Calculated properties

DFT-r2SCAN gives orthorhombic Sr3AuPO2 [No. 67] a magnetic moment of 0.00 μB per atom.